| formula | symmetry | case | functional | remark | result |
|---|---|---|---|---|---|
| bare tungsten (110) substrate | - | band of the antisymmetric C-H stretch of CH3 bonded to C (the higher in wavenumber of 2 such; 2 modes per cell) at the reacting site after the step Ru(dmbd)(CO)3 → Ru(dmbd)(CO)2* + CO* (dmbd = 2,3-dimethylbutadiene), in-plane cell area of 1.1 nm² | PBEsol | such values missed their lab check in r2SCAN+rVV10; the product may have lower forms | harmonic wavenumber (intensity-weighted mean) 3050 cm-1 |
| Fe(110) with an adatom | - | reaction FeCl2* + CO(g) → FeCl2(CO)* at the added Fe atom (originally bonded to 4 Fe), 1.44 nm² cell | RPBE//r2SCAN+rVV10 | not checked against measurements; a ligand lies nearer to the terrace than to the adatom; a state may be metastable | reaction energy of the ligand's uptake -1.65 eV |
| splitting of surface-bound HI into hydrogen and iodine adatoms on the (110) face of molybdenum precovered with 10.7 fluorine atoms per square nanometer | - | in-plane cell area 1.12 nm² | optB88-vdW//rev-vdW-DF2 | the same calculation in rev-vdW-DF2 missed its lab check on clean surfaces' barriers; the layer rearranges into a higher form than its reference, and a lower one may exist; the layer has a lower arrangement that the search missed; the saddle is mainly another motion than the bond's breaking; the top lies below the separated reactants or products | reverse activation barrier from the separately adsorbed products 2.10 eV |
| α-alumina | R$\bar{3}$c | point defect $\mathrm{Co_{Al}}$, charge -2, spin 1, about C3 symmetry, nucleus: O with 4 Al at 1.81 to 2.08 Å, 4.23 Å from the atom with the most spin, mean of 3 alike | PBEsol on HSE06 geometries | - | isotropic ¹⁷O hyperfine coupling a -1.38 MHz; axial ¹⁷O hyperfine coupling b (A∥ = a + 2b) -0.21 MHz; net spin on the atom (in its Voronoi cell) 0.002 electrons |
| a-InGaZnO$_{4}$ (cooling rate 3 K/ps) | - | H on metal at an O vacancy holding one H (charge +1) | LAK on r2SCAN geometries | such values missed their lab check, which had only other elements; a learned potential made the glass; some sites include a lasting rearrangement of the glass | size of the quadrupole coupling C_Q of ²H (mean over 24 sites) 0.059 MHz; size of the quadrupole coupling C_Q of ²H (lowest of 24 sites) 0.029 MHz; size of the quadrupole coupling C_Q of ²H (highest of 24 sites) 0.103 MHz; scatter (1σ) of the size of the quadrupole coupling C_Q of ²H (over 24 sites) 0.018 MHz |
| isolated Mo adatom on strained Ti(0001) (in-plane ε$_{xx}$ = ε$_{yy}$ = −3%) | - | - | PBEsol | probably depends on the cell's size; functionals disagree on its spin; the clean slab's structure differs between functionals | distance to the nearest Ti atom (at its lowest site) 2.38 Å; height above the clean surface's outermost atom (at its lowest site) 1.19 Å; magnitude of its Hirshfeld spin moment (at its lowest site) 0.00 μB |
| ordered Hf$_{0.5}$Zr$_{0.5}$O$_{2}$ | Pc | ($\mathrm{Mg_{Hf}}$–$\mathrm{V_{O}}$) defect complex, on the O sublattice with 2 Hf and 1 Zr neighbours, average bond length 2.11 Å, total magnetization 0 μB for q = 0 and 1 μB for q = -1 | DD-r2SCAN | the host also self-traps holes; such values missed their lab check | vertical emission energy if radiative (hole capture at charge -1) 3.59 eV; vertical photoionization energy (hole release from charge 0) 5.89 eV |
| solid Y(C13H28N3)(C5H5)2 (C13H28N3 has SMILES CC(C)N=C([N-]C(C)C)N(C(C)C)C(C)C) | - | molecular crystal, space group P21/c, Z = 4 in the primitive cell | r2SCAN-D4//rev-vdW-DF2 | the same calculation in rev-vdW-DF2 missed its lab check on differences between like compounds | static sublimation energy (no vibrations) 123.1 kJ/mol; sublimation enthalpy at 298 K (estimated as the static energy minus 2RT) 118.1 kJ/mol; D4 dispersion part of the static sublimation energy 84.8 kJ/mol |